First-principles data

The reaction SiH3CH3(g) → SiH2CH3* + H* (dissociative adsorption) at two top atoms that surface each other across a trough (bare Si and bare Si) on otherwise H-covered Si(110) (1.25 nm² cell) was studied in transition-state theory on RPBE//r2SCAN+rVV10 (remark: r2SCAN+rVV10 missed its lab check on barriers), where its log10 of the rate in s⁻¹ per unoccupied site for gas-phase reactant at 1 Torr crossing the barrier at 400 °C equals -0.8, its log10 of the rate in s⁻¹ per unoccupied site for gas-phase reactant at 1 Torr crossing the barrier at 600 °C equals -0.2, its log10 of the rate in s⁻¹ per unoccupied site for gas-phase reactant at 1 Torr crossing the barrier at 800 °C equals 0.2 and its log10 of the rate in s⁻¹ per unoccupied site for gas-phase reactant at 1 Torr crossing the barrier at 1000 °C equals 0.6.